Compound  Symmetry  Case  Functional  Remark  Result  experiment
Hf3GeO8  #115  -  r2SCAN  -  hole effective mass (harmonic mean over directions) 1.421 m0  -
KSrHfBiO6  #216  constrained to the KSrTiBiO6 lattice  PBE  -  mean nearest-neighbor separation 2.201 Å; avg. NN distance at the Hf site (6 neighbors) 2.025 Å  -
yttrium orthoscandate  #194  -  LDA  -  computed VBM–CBM gap 3.10 eV  YScO3 (phase not stated): band gap = 5.8 eV (film, co-sputtered on Ge)
ordered Lu2In2Al0.5Ga0.5N5  #6  -  r2SCAN  -  electron effective mass 0.19 m0  -
RhCuAl4  #97  +2% uniaxial strain parallel to [110]  MACE-MPA-0 (machine-learned potential)  -  strain energy 3.245 meV per atom; uniaxial stress (+ tensile, − compressive) 3.414 GPa  -
Ba3AsPO8  R3m  +4.5% uniaxial strain along [0001], other dimensions held  PET-OMat-S (machine-learned potential)  -  strain energy 10.36 meV per atom; uniaxial stress (+ tensile, − compressive) 4.075 GPa  -
Sc5Al2P7  C2/m  +2% biaxial strain in the (010) plane  PET-OMAD-S (machine-learned potential)  -  strain energy 10.25 meV per atom; mean biaxial stress (tension positive) 4.417 GPa  -
AlBNSb  Pmm2  -  r2SCAN+rVV10  -  N(E) within ~0.2 eV of E_F 0.225 states/eV per atom  -
Mg4GeSiO8  P3m1  -  r2SCAN  -  computed lowest direct band-gap energy E_dir 4.749 eV  -
M'-yttrium orthotantalate  #13  biaxially strained by +3% in the (100) plane, cell otherwise fixed  PBEsol  -  hole effective mass (harmonic mean over directions) 2.101 m0; strain energy 20.45 meV per atom; mean biaxial stress (tension positive) 8.511 GPa  -
Sc2TiSiO7  #8  uniaxial strain ∥ [100]: +1%, transverse dimensions constant  PBEsol  doubtful  hole effective mass (harmonic mean over directions) 5.069 m0  -
ScInAlN3  #107  +1.5% isotropic strain within the (001) plane  LDA  -  cell volume per atom 10.7 Å³ per atom  -
Al2PAs  P-4m2  on the lattice of Ga2PAs  PET-OMAD-S+D3(BJ) (machine-learned potential)  -  shear modulus (VRH average) 37.82 GPa; VRH-averaged elastic modulus E 98.80 GPa; elastic modulus C11 145.2 GPa; elastic modulus C12 41.35 GPa; elastic modulus C13 68.51 GPa; elastic modulus C33 117.5 GPa  -
ordered InP0.5As0.5  #115  -  PBEsol  -  shear modulus (VRH average) 28.69 GPa; VRH-averaged elastic modulus E 74.16 GPa; elastic modulus C11 104.3 GPa; elastic modulus C12 28.41 GPa; elastic modulus C13 46.83 GPa; elastic modulus C33 83.93 GPa  -
MoSTe  #186  -  PBE+D3(BJ)  -  B_0 59 GPa  -
Cu2TeSe  P-6m2  -1% biaxial strain in the (0001) plane  MACE-MPA-0 (machine-learned potential)  doubtful: it relaxed to a cell whose proportions differ from the given one's by over 8%  strain energy 0.830 meV per atom; mean biaxial stress (tension positive) -0.699 GPa  -
Co4HfZrSi4  Cmmm  +3% biaxial strain in the (001) plane  PET-OMat-S (machine-learned potential)  -  strain energy 25.79 meV per atom; mean biaxial stress (tension positive) 9.793 GPa  -
In4Ga2PAs5  #156  external pressure of 4.5 GPa  PBEsol  -  volumetric strain -6.327 %  -
KTlBr2  #164  -  GW (G0W0 from PBE)  -  computed lowest direct band-gap energy E_dir 5.072 eV  -
ordered Sr0.5Ca0.5Mo0.5W0.5O4  #82  +1% isotropic strain within the (001) plane  PBE  doubtful  electron effective mass 3.01 m0  -
NaLiNbO2  Cm  on the lattice of NaLiVO2  PBEsol  -  N(E) within ~0.4 eV of E_F 0.345 states/eV per atom  -
Y2GeSiO7  #8  -1% isotropic strain within the (001) plane  PBEsol  -  strain energy 1.612 meV per atom; mean biaxial stress (tension positive) -1.804 GPa  -
NaCl-type lanthanum monoantimonide  -  -  revPBE  -  computed VBM–CBM gap 0.00 eV  band gap = 0 eV (NaCl type, a metal, no gap)
Tl3Br2I  #187  -  PBEsol  -  lattice parameter a 4.530 Å; c-axis length 12.37 Å; ρ 6.799 g/cc; mean nearest-neighbor separation 3.303 Å; smallest first-neighbour distance of thallium 3.274 Å; longest Tl–X distance (X = first-shell neighbor) 3.424 Å  -